Calculated properties

Task: estimate the LAK on r2SCAN geometries result for a Ga atom (neighbours O at 1.82, 1.84 and 1.89 Å; H at 1.64 Å; nearest metal In at 3.16 Å; 1.64 Å from the defect) at an O vacancy holding two H (charge 0; as two H on metals; the missing O was bonded to 2 In and 1 Ga; nearest metals Ga at 1.7 Å, In at 2.0 Å, In at 2.4 Å, Ga at 3.3 Å and Zn at 3.8 Å) in low-density amorphous InGaZnO4 (4.75 g/cm³) (remark: such values missed their lab check; a learned potential made the glass).
Answer: gallium-71 quadrupolar coupling C_Q 18.4 MHz and ηQ 0.53